Computed values

Q: What does r²SCAN+rVV10 give for CsHgAuS₂ (Cmme)?
A: The calculated minimum direct band gap is 1.95 eV and the calculated electronic band gap Eg with SOC included is 1.83 eV.

Q: What does HSE06 give for Ir₂Se₂BrCl (Pmm2)?
A: The calculated minimum direct band gap is 0.69 eV, the calculated electronic band gap Eg with SOC included is 0.86 eV and the calculated Eg^dir (with SOC) is 0.86 eV.